Calculated properties

optB88-vdW run on Cl4ORe (space group I4), sulfur incorporated on the oxygen sublattice, 1-in-5 replacement finished: net spin moment of the cell = 4.936 μB, largest spin moment on one atom = 0.739 μB
LDA run on Ag9Sr3Zn2 (space group Immm) (remark: doubtful: it includes the strain energy of another functional's geometry) finished: formation energy = -0.2 eV per atom
PBE0 run on AgCl6InLi2 (space group R3), tin incorporated on the indium sublattice, 1-in-4 replacement (remark: doubtful) finished: calculated widest gap near the Fermi level = 1.624 eV
r²SCAN run on Nb3Se (space group Pm-3n) finished: formation energy = -0.2 eV per atom
r²SCAN run on Rh2PdZn3 (space group P4/mmm), neutral H interstitial, 24-atom cell, from the pure elements finished: formation energy = 0.3 eV
MACE-MPA-0 (machine-learned potential) run on Ag6CsRbS3Te (space group Cm) finished: volume = 33 Å³ per atom
r²SCAN+rVV10 run on Al3Sc2Zn (space group P63/mmc) finished: formation energy = -0.5 eV per atom
r²SCAN run on PdSSn (space group P213), (001) slab, 9.2 Å thick film finished: calculated band gap = 0.4 eV